Computed values

| Crystal | Space group | System | Functional | Ionization potential [eV] |
|---|---|---|---|---|
| (0 0 1) monoclinic NSbSr2Zn surface | P2_1/m | terminated by Sr over Sb, from the bulk band edges | HSE06 | 2.67 |